Computed values

ωB97M-V/SMD//B3LYP-D4 gives the second transition state in the aqueous oxidation of the Ge-Se bond of GeH2(OH)-SeGeH3 (a cluster model of GeSe) by H2O2 (3 further explicit waters, etchant at 1 mol/L, multistep oxidation; at this point: 2 H transfers) a Ge-Se Wiberg bond order (bond to the leaving group) of 0.73, an IAO charge on the central Ge atom of 0.87 e and an IAO charge on the leaving Se of 0.53 e.